Calculated properties

[GGA-PBE] MgO, film with its surfaces parallel to the (110) planes, thickness of about 10 Å, with substitution of the outermost Mg by Ni: total magnetic moment per atom = 0.29 μ_B/atom